{"compound": "(001)-oriented tetragonal RuTa2 surface", "space_group": "I4/mmm, tetragonal", "system": "film 14.5 angstroms in thickness", "method": "DFT (r2SCAN)", "average nearest-neighbor distance ⟨dNN⟩ [Å]": 2.712, "film thickness measured between the outermost atomic centers [Å]": 12.70, "shortest interatomic contact [Å]": 2.661}
{"compound": "(110)-oriented monoclinic Ti2In2O7 surface", "space_group": "C2/m, monoclinic", "system": "film 15.6 angstroms in thickness", "method": "hybrid DFT (HSE06)", "average nearest-neighbor distance ⟨dNN⟩ [Å]": 1.872, "film thickness measured between the outermost atomic centers [Å]": 14.82, "shortest interatomic contact [Å]": 1.789}
{"compound": "(100)-oriented orthorhombic Cu5Co2 surface", "space_group": "Immm, orthorhombic", "system": "film 3.7 angstroms in thickness", "method": "DFT (r2SCAN)", "average nearest-neighbor distance ⟨dNN⟩ [Å]": 2.372, "film thickness measured between the outermost atomic centers [Å]": 2.411, "shortest interatomic contact [Å]": 2.099}
{"compound": "(100)-oriented orthorhombic AlNiIrY2 surface", "space_group": "Imm2, orthorhombic", "system": "film 6.2 angstroms in thickness", "method": "DFT (r2SCAN)", "average nearest-neighbor distance ⟨dNN⟩ [Å]": 2.580, "film thickness measured between the outermost atomic centers [Å]": 4.229, "shortest interatomic contact [Å]": 2.411}
{"compound": "(001)-oriented tetragonal Np2Se5 surface", "space_group": "P42/nmc, tetragonal", "system": "film 15.5 angstroms in thickness", "method": "DFT (PBEsol)", "average nearest-neighbor distance ⟨dNN⟩ [Å]": 2.713, "film thickness measured between the outermost atomic centers [Å]": 13.53, "shortest interatomic contact [Å]": 2.580}
{"compound": "(110)-oriented tetragonal CoIr2Ru surface", "space_group": "P4/mmm, tetragonal", "system": "film 5.7 angstroms in thickness", "method": "DFT (PBEsol)", "average nearest-neighbor distance ⟨dNN⟩ [Å]": 2.533, "film thickness measured between the outermost atomic centers [Å]": 3.659, "shortest interatomic contact [Å]": 2.505}
{"compound": "(100)-oriented tetragonal Ag2SrSbAs surface", "space_group": "P4/nmm, tetragonal", "system": "film 9.2 angstroms in thickness", "method": "DFT (r2SCAN)", "average nearest-neighbor distance ⟨dNN⟩ [Å]": 2.838, "film thickness measured between the outermost atomic centers [Å]": 7.554, "shortest interatomic contact [Å]": 2.644}
{"compound": "(100)-oriented triclinic Cu5Pt4Ge surface", "space_group": "P-1, triclinic", "system": "film 8.5 angstroms in thickness", "method": "DFT (r2SCAN)", "average nearest-neighbor distance ⟨dNN⟩ [Å]": 2.488, "film thickness measured between the outermost atomic centers [Å]": 7.613, "shortest interatomic contact [Å]": 2.395}
{"compound": "(100)-oriented tetragonal NiCu2AsS4 surface", "space_group": "I-42m, tetragonal", "system": "film 5.2 angstroms in thickness", "method": "DFT (r2SCAN)", "average nearest-neighbor distance ⟨dNN⟩ [Å]": 2.185, "film thickness measured between the outermost atomic centers [Å]": 4.952, "shortest interatomic contact [Å]": 2.129}
{"compound": "SnIn2Au3", "system": "(010)-oriented film, ca. 8 Å thick, in the ordered crystal's own setting, outermost In sites occupied by Bi", "method": "DFT (PBEsol)", "average nearest-neighbor distance ⟨dNN⟩ [Å]": 2.762, "thickness between the outermost atoms [Å]": 6.288, "shortest interatomic distance between a substituted site and the remainder of the film [Å]": 2.788}
{"compound": "GeTe", "system": "(100)-oriented film, ~12 Å thick, outermost Ge replaced by Pb", "method": "DFT (PBEsol)", "average nearest-neighbor distance ⟨dNN⟩ [Å]": 2.986, "thickness between the outermost atoms [Å]": 9.473, "shortest interatomic distance between a substituted site and the remainder of the film [Å]": 2.987}
{"compound": "(111)-oriented cubic Pb3Yb surface", "space_group": "Pm-3m, cubic", "system": "film 5.6 angstroms in thickness", "method": "DFT (r2SCAN)", "remark": "doubtful", "average nearest-neighbor distance ⟨dNN⟩ [Å]": 3.385, "shortest interatomic contact [Å]": 3.369}